Simulation summary

Calculations on the reaction CuO(Cp)* → CuO* + (Cp)* on Cu(111) with rev-vdW-DF2 yield a Cu-C separation at the saddle point for the dissociating bond of 2.83 angstrom, a ν_imag of the transition state (magnitude, slab frozen) of 68 1/cm, a net Bader charge of the adsorbate at the transition state of -0.91 e and a ZPVE correction to the forward barrier height of -0.03 eV.